Simulation summary

[AM05] tetragonal Pb4HgPd (I422, No. 97), -1% [001] uniaxial strain: average volume per atom = 26 Å³ per atom
[r2SCAN meta-GGA] trigonal Al5InP6 (P31m, No. 157): average volume per atom = 21 Å³ per atom
[DFT (PBE)] rhombohedral AlInAsSb (R3m, No. 160), -1% [0001] uniaxial strain: average volume per atom = 30 Å³ per atom
[MACE-MPA-0 (machine-learned potential)] tetragonal Ti2ZrSr3O9 (P4/mmm, No. 123), (001) in-plane biaxial strain of +0.8%: average volume per atom = 13 Å³ per atom